Calculated properties

With SevenNet-0 (machine-learned potential), we obtain for NaLaZr2O6 (Imm2, #44) ((001) in-plane biaxial strain of +2.4%) an E(ε) − E(0) of 10.75 meV/atom and an average in-plane stress (σ_xx + σ_yy)/2 (tensile > 0) of 4.996 GPa.
Calculations on K2Mn2O3 (P21/c) (-1.5% biaxial strain in the (100) plane) with PET-OMat-S (machine-learned potential) yield an E(ε) − E(0) of 2.263 meV/atom and an average in-plane stress (σ_xx + σ_yy)/2 (tensile > 0) of -1.431 GPa.
With SevenNet-0 (machine-learned potential), we obtain for CrTiZrN3 (Imm2, #44) ((001) in-plane biaxial strain of +2%) an E(ε) − E(0) of 9.276 meV/atom and an average in-plane stress (σ_xx + σ_yy)/2 (tensile > 0) of 7.185 GPa.
With non-SCC DFTB (tight binding), we obtain for stishovite (SiO2) (under uniaxial strain of -2.4% in the [110] direction) an E(ε) − E(0) of 9.247 meV/atom and an applied uniaxial stress (σ > 0 for tension) of -17.01 GPa.
With PET-OMat-S (machine-learned potential), we obtain for C14 TiMn2 ((0001) in-plane biaxial strain of -0.75%) an E(ε) − E(0) of 1.312 meV/atom and an average in-plane stress (σ_xx + σ_yy)/2 (tensile > 0) of -2.270 GPa.
Calculations on FeNi2B3 (C2/m) (+2.25% shear strain between [100] and [010]) with MACE-MPA-0 (machine-learned potential) yield an E(ε) − E(0) of 1.685 meV/atom and a shear stress of 3.038 GPa.
Calculations on C3Si (P-4m2) (-2% biaxial strain in the (001) plane) with RPBE yield an E(ε) − E(0) of 12.56 meV/atom and an average in-plane stress (σ_xx + σ_yy)/2 (tensile > 0) of -12.55 GPa.
Calculations on ordered WSe0.25S1.75 (R3m, #160) ((0001) in-plane biaxial strain of -0.5%) with LDA yield an E(ε) − E(0) of 0.877 meV/atom and an average in-plane stress (σ_xx + σ_yy)/2 (tensile > 0) of -1.532 GPa.
Calculations on ordered SrHf0.5Ti0.5O3 (P4/m, #83) (+1.5% equibiaxial strain in (001), other strain components zero) with MACE-MPA-0 (machine-learned potential) yield an E(ε) − E(0) of 6.401 meV/atom and an average in-plane stress (σ_xx + σ_yy)/2 (tensile > 0) of 5.038 GPa.
With PET-OMat-S (machine-learned potential), we obtain for Ruddlesden–Popper Li2SrNb2O7 (Cmcm, #63) ((001) in-plane biaxial strain of -1.5%) an E(ε) − E(0) of 3.377 meV/atom and an average in-plane stress (σ_xx + σ_yy)/2 (tensile > 0) of -3.056 GPa.
Calculations on HfMoN2 (P-3m1) (-4.5% biaxial strain in the (0001) plane, other dimensions held) with PET-OMat-S (machine-learned potential) yield an E(ε) − E(0) of 83.28 meV/atom and an average in-plane stress (σ_xx + σ_yy)/2 (tensile > 0) of -30.37 GPa.
Calculations on Ag3Cu3Sn2 (Pmm2, #25) (+2% equibiaxial strain in (001), other strain components zero) with MACE-MPA-0 (machine-learned potential) yield an E(ε) − E(0) of 6.890 meV/atom and an average in-plane stress (σ_xx + σ_yy)/2 (tensile > 0) of 3.034 GPa.
With PBE, we obtain for HInO2 (Pmn2_1, #31) ((001) in-plane biaxial strain of -1.2%) an E(ε) − E(0) of 2.203 meV/atom and an average in-plane stress (σ_xx + σ_yy)/2 (tensile > 0) of -2.625 GPa.
With r²SCAN, we obtain for ordered Sn0.25Ge0.25Si0.5O2 (C2, #5) ((001) in-plane biaxial strain of -3%) an E(ε) − E(0) of 3.429 meV/atom and an average in-plane stress (σ_xx + σ_yy)/2 (tensile > 0) of -1.254 GPa.
With MACE-MPA-0 (machine-learned potential), we obtain for TaNbO5 (Pm, #6) ((001) in-plane biaxial strain of -1.5%) (remark: doubtful) an E(ε) − E(0) of 8.532 meV/atom and an average in-plane stress (σ_xx + σ_yy)/2 (tensile > 0) of -6.035 GPa.
With PBE, we obtain for TiO2(B) (C2/m, #12) ((001) in-plane biaxial strain of -0.8%) an E(ε) − E(0) of 1.685 meV/atom and an average in-plane stress (σ_xx + σ_yy)/2 (tensile > 0) of -2.679 GPa.
With MACE-MPA-0+D3(BJ) (machine-learned potential), we obtain for cubic perovskite CsCaF3 (Pm-3m, #221) ((001) in-plane biaxial strain of -2%) an E(ε) − E(0) of 5.374 meV/atom and an average in-plane stress (σ_xx + σ_yy)/2 (tensile > 0) of -2.372 GPa.
With optB88-vdW, we obtain for h-BN (under uniaxial strain of -3% in the [1-100] direction) an E(ε) − E(0) of 22.24 meV/atom and an applied uniaxial stress (σ > 0 for tension) of -26.30 GPa.
Calculations on MgSe2O5 (C2/c, #15) (under uniaxial strain of +1.2% in the [001] direction) with PBEsol yield an E(ε) − E(0) of 0.118 meV/atom and an applied uniaxial stress (σ > 0 for tension) of 0.485 GPa.
Calculations on Si3Ge2Sn (P3m1, #156) (under uniaxial strain of +2.25% in the [1-100] direction) with PBEsol yield an E(ε) − E(0) of 3.990 meV/atom and an applied uniaxial stress (σ > 0 for tension) of 2.578 GPa.
With r²SCAN, we obtain for SbBiN2O (Cc, #9) (+3.6% [010]/[001] shear strain) an E(ε) − E(0) of 2.606 meV/atom and a shear stress of 1.369 GPa.
With r²SCAN, we obtain for ordered Cd0.5Zn0.5Se0.5S0.5 (Pmm2, #25) (-3% equibiaxial strain in (001), other strain components zero) an E(ε) − E(0) of 19.03 meV/atom and an average in-plane stress (σ_xx + σ_yy)/2 (tensile > 0) of -4.540 GPa.
Calculations on ordered Hf0.5Zr0.25Ti0.25O2 (Pm, #6) ((010) in-plane biaxial strain of +3%) with PBEsol (remark: doubtful) yield an E(ε) − E(0) of 20.14 meV/atom.
With MACE-MPA-0 (machine-learned potential), we obtain for InBN2 (Cm) (+1% uniaxial strain along [010]) an E(ε) − E(0) of 1.525 meV/atom and an applied uniaxial stress (σ > 0 for tension) of 4.108 GPa.